PBEsol on r2SCAN geometries gives Ag migration by the vacancy mechanism in HfC in Fm-3m (on C's site, paired with a vacancy of C, rich limits set by the pure elements or spontaneous vacancies, ignoring other compounds) (remark: the same calculation in r2SCAN missed its lab check; diffusion in real samples may be far faster) an E<sub>a</sub> for diffusion, equilibrium c<sub>v</sub>, Hf-rich of 3.52 eV and an E<sub>a</sub> for diffusion, equilibrium c<sub>v</sub>, C-rich of 4.73 eV.